Computed values

Within DFT (LDA), NaLi2Ir (Fm-3m) is found to have a total magnetic moment per atom of 0.0 Bohr magnetons per atom.
Ti3SnH (P63/mmc) was studied in DFT-r2SCAN, where its total magnetic moment per atom equals 0.3 Bohr magnetons per atom.
Ac2MgZrO6 (R-3) was studied in DFT-r2SCAN, where its total magnetic moment per atom equals 0.0 Bohr magnetons per atom.
Within r2SCAN+rVV10, NaZrS2 (R-3m) is found to have a total magnetic moment per atom of 0.0 Bohr magnetons per atom.